Compound, Space group, Method, Remark, Result
Cd₂AsI, "I4̄2d, #122", HISS, -, conduction-band effective mass 0.13 mₑ
InGaSb₂Se₂Te₄, "Pm, #6", HSE06+D3(BJ), doubtful: it includes the strain energy of another functional's geometry, mixing enthalpy with respect to R3m InSbSeTe₂ and R3m GaSbSeTe₂ 7.386 meV/atom